First-principles data

TaNbN$_2$ (space group P3m1, #156) by optB88-vdW -> DOS within ~0.2 eV of E$_F$ 0.248 states/eV per atom, mean carrier speed at the Fermi energy 3.261 10⁵ m/s
Pt$_3$N (space group P6$_3$22, #182) by AM05 -> average volume per atom 13.3 Å³/atom
MoWTe$_4$ (space group C2/m, #12) by rev-vdW-DF2 (remark: doubtful: the k-points may have missed a band edge, or a crossing of bands) -> electron band mass 0.47 m₀
GeSi7 (space group P-4m2) by PET-OMat-S (machine-learned potential) -> stiffness matrix element C44 70.23 GPa, VRH Poisson's ratio 0.215, empirically predicted hardness H$_V$ 8.873 GPa, longitudinal acoustic velocity (polycrystalline average) 7.760 km/s, polycrystalline transverse sound velocity 4.673 km/s, Debye characteristic temperature from elastic data 559.7 K
La$_3$AlO$_6$ (space group Pm, #6) by PBE0@PBE -> calculated bandgap energy 5.43 eV
SrVF$_5$ (space group C2/c, #15) by PBE+U -> unit-cell parameter a 9.505 Å, lattice parameter b 6.813 Å, c-axis lattice parameter 8.023 Å, cell angle beta (conventional cell) 114.9 degrees
SrCaTi$_2$O$_6$ (space group Cmmm, #65), (001) plane strained biaxially by +2% by SevenNet-l3i5 (machine-learned potential) -> E$_{strain}$ 8.540 meV/atom, average in-plane normal stress (+ tensile, − compressive) 5.642 GPa
In$_8$PAs$_7$ (space group I$\bar{4}$2m, #121), at 1 GPa by GGA-PBEsol -> average volume per atom 27.4 Å³/atom